First-principles data

| formula | case | method | remark | result |
|---|---|---|---|---|
| an isolated pair of neutral Ga and Tc atoms | lowest electronic state found, relative to the separate atoms | scalar-relativistic LDA | not checked against measurements | interaction energy (1.3 Å apart) 34.77 eV; interaction energy (1.4 Å apart) 21.40 eV; interaction energy (1.5 Å apart) 12.64 eV; interaction energy (1.6 Å apart) 6.630 eV; interaction energy (1.8 Å apart) 0.331 eV; interaction energy (2 Å apart) -2.217 eV |
| neutral Al atom interacting with a neutral Rb atom in vacuum | lowest electronic state found, relative to the separate atoms | scalar-relativistic Hartree-Fock | not checked against measurements | interaction energy (0.2 Å apart) 9122.8 eV; interaction energy (0.25 Å apart) 5690.0 eV; interaction energy (0.3 Å apart) 3707.0 eV; interaction energy (0.35 Å apart) 2532.3 eV; interaction energy (0.4 Å apart) 1809.7 eV; interaction energy (0.45 Å apart) 1342.5 eV |
| neutral Mg atom interacting with a neutral Te atom in vacuum | lowest electronic state found, relative to the separate atoms | scalar-relativistic LDA | not checked against measurements | interaction energy (0.6 Å apart) 691.6 eV; interaction energy (0.7 Å apart) 429.3 eV; interaction energy (0.8 Å apart) 265.3 eV; interaction energy (0.9 Å apart) 164.0 eV; interaction energy (1 Å apart) 103.6 eV; interaction energy (1.1 Å apart) 67.30 eV |
| isolated system of two neutral lithium atoms | lowest electronic state found, relative to the separate atoms | scalar-relativistic r²SCAN | not checked against measurements | interaction energy (0.05 Å apart) 2025.0 eV; interaction energy (0.07 Å apart) 1318.3 eV; interaction energy (0.1 Å apart) 812.8 eV; interaction energy (0.125 Å apart) 591.7 eV; interaction energy (0.15 Å apart) 452.2 eV; interaction energy (0.2 Å apart) 291.1 eV |
| neutral As atom interacting with a neutral Kr atom in vacuum | lowest electronic state found, relative to the separate atoms | scalar-relativistic LDA | not checked against measurements | interaction energy (1.3 Å apart) 44.30 eV; interaction energy (1.4 Å apart) 29.78 eV; interaction energy (1.5 Å apart) 20.00 eV; interaction energy (1.6 Å apart) 13.44 eV; interaction energy (1.8 Å apart) 6.123 eV; interaction energy (2 Å apart) 2.904 eV |
| an isolated pair of neutral Cl and Pd atoms | lowest electronic state found, relative to the separate atoms | scalar-relativistic Hartree-Fock | not checked against measurements | interaction energy (0.6 Å apart) 818.9 eV; interaction energy (0.7 Å apart) 496.7 eV; interaction energy (0.8 Å apart) 296.1 eV; interaction energy (0.9 Å apart) 176.6 eV; interaction energy (1 Å apart) 108.1 eV; interaction energy (1.1 Å apart) 68.06 eV |
| neutral Kr atom interacting with a neutral Mo atom in vacuum | lowest electronic state found, relative to the separate atoms | scalar-relativistic LDA | not checked against measurements | interaction energy (0.3 Å apart) 9405.6 eV; interaction energy (0.35 Å apart) 6270.7 eV; interaction energy (0.4 Å apart) 4394.9 eV; interaction energy (0.45 Å apart) 3197.0 eV; interaction energy (0.5 Å apart) 2286.5 eV; interaction energy (0.6 Å apart) 1235.5 eV |
| neutral F atom interacting with a neutral V atom in vacuum | lowest electronic state found, relative to the separate atoms | scalar-relativistic CCSD(T) | not checked against measurements | interaction energy (1 Å apart) 26.93 eV; interaction energy (1.1 Å apart) 14.31 eV; interaction energy (1.2 Å apart) 6.093 eV; interaction energy (1.3 Å apart) 0.971 eV; interaction energy (1.4 Å apart) -2.037 eV; interaction energy (1.5 Å apart) -3.841 eV |